r2SCAN on HSE06 geometries gives a defect pair of a phosphorus atom occupying a silicon lattice site and a fluorine atom occupying an oxygen lattice site in quartz (SiO2) (P3221) (charge -1, spin 1/2, about C1 symmetry, nucleus: O with 2 Si at 1.60 to 1.67 Å, 3.69 Å from the atom with the most spin) (remark: this charge is never the stable one; in a test radical the isotropic part was over 25% off the all-electron value) an isotropic hyperfine parameter a for ¹⁷O of -26.0 MHz and an axial component of the ¹⁷O hyperfine tensor, (A∥ − A_iso)/2 of -5.30 MHz.
r2SCAN on HSE06 geometries predicts that a ruthenium atom occupying a hafnium lattice site in m-HfO2 (charge 0, spin 1, about C1 symmetry, nucleus: O with 1 Ru at 1.92 Å and 2 Hf at 2.07 to 2.16 Å, 1.92 Å from the atom with the most spin) (remark: in a test radical the isotropic part was over 25% off the all-electron value) has an isotropic hyperfine parameter a for ¹⁷O of -7.91 MHz and an axial component of the ¹⁷O hyperfine tensor, (A∥ − A_iso)/2 of -6.29 MHz.